First-principles data

baddeleyite-type HfO2, Cu interstitial; DD-RSH-CAM; Cu–O nearest-neighbour bond length for charge +3: 1.78 Å; Cu–O nearest-neighbour bond length for charge +2: 1.89 Å; Cu–O nearest-neighbour bond length for charge +1: 1.91 Å; Cu–O nearest-neighbour bond length for charge -1: 1.95 Å